Computed values

monoclinic ordered Si<sub>0.5</sub>Ge<sub>0.5</sub>(0 1 0) surface (P2<sub>1</sub>/m, #11), hydrogen-terminated film, 7.8 Å thick; HISS; computed E<sub>g</sub> (direct): 2.088 eV
hexagonal Ac1 At3(0001) surface (P6<sub>3</sub>/m, #176), 12.3 Å thin film; HSE06 hybrid DFT; computed E<sub>g</sub> (direct): 3.138 eV
orthorhombic GaAl<sub>2</sub>P<sub>3</sub> (gallium aluminum phosphide) (C222<sub>1</sub>, #20), (1 1 0)-oriented surface, 10.4 Å thin film; HISS; computed E<sub>g</sub> (direct): 1.974 eV
orthorhombic CaSnO<sub>3</sub> (calcium tin oxide) (Pnma, #62), (1 0 0)-oriented surface, 5.7 Å thin film; HISS+SOC; computed E<sub>g</sub> (direct): 4.387 eV